RPBE gives diffusion of the pair of substitutional Ta and a vacancy on Si sites along the (112)[1-10] symmetric tilt grain boundary in C11b WSi2 (remark: not checked against measurements) an energy change on moving the defect from bulk WSi2 to the boundary (negative if energetically favourable) of -2.56 eV.